DFT results

compound; symmetry; case; method; remark; smallest-magnitude principal value of the ¹⁷O hyperfine tensor [MHz]; ¹⁷O principal hyperfine coupling constant (middle by magnitude) [MHz]; largest-magnitude principal value of the ¹⁷O hyperfine tensor [MHz]; core correction A1c to the ¹⁷O Fermi-contact hyperfine coupling [MHz]
anatase TiO2; I41/amd; Fe on Ti's site, charge +1, spin 3/2, about D2d symmetry, nucleus: O with 1 Fe at 1.86 Å and 2 Ti at 2.01 to 2.02 Å, 1.86 Å from the atom with the most spin, mean of 4 alike; DFT-HSE06; a lower, rearranged state exists; 5.47; -8.14; -11.6; 0.64
monoclinic HfO2; P21/c; interstitial Fe, charge +2, spin 2, about Ci symmetry, nucleus: O with 4 Hf at 2.17 to 2.24 Å, 3.09 Å from the atom with the most spin, mean of 2 alike; DFT-HSE06; -; 0.32; 0.38; -1.09; 0.11
alpha-quartz SiO2; P3221; C on O's site next to Ga on Si's site, charge 0, spin 1/2, about C1 symmetry, nucleus: O with 2 Si at 1.61 Å, 2.8 Å from the atom with the most spin; DFT-HSE06; -; -1.82; -1.88; -9.29; 1.68
alpha-alumina; -; C-for-O substitution complexed with the O vacancy (C_O–V_O), charge +1, spin 1/2, about C1 symmetry, nucleus: O with 4 Al at 1.81 to 2.06 Å, 2.55 Å from the atom with the most spin; DFT-HSE06; -; -11.3; -11.9; -24.5; 2.67
wurtzite zinc oxide; -; Mg-for-Zn substitution complexed with the Zn vacancy (Mg_Zn–V_Zn), charge 0, spin 1, about C1 symmetry, nucleus: O with 3 Zn at 2.01 Å, with the most spin; DFT-HSE06; -; 34.8; 35.0; -152; 53.8
IGZO; P2/m, No. 10; P-for-O substitution (P_O), Ga and Zn ordered in rows, charge +2, spin 1/2, on the O site with 2 Ga and 2 Zn at a mean 2.03 Å, about C1 symmetry, nucleus: O with 2 Ga at 1.94 to 1.96 Å and 2 Zn at 1.99 to 2.07 Å, 3.26 Å from the atom with the most spin; DFT-HSE06; this charge is never the stable one; -14.6; -14.6; -38.5; 6.50